Simulation summary

[rVV10] Zr3TiSe8 (space group R-3m), 2D form, 1 monolayer: ionization potential = 5.6 eV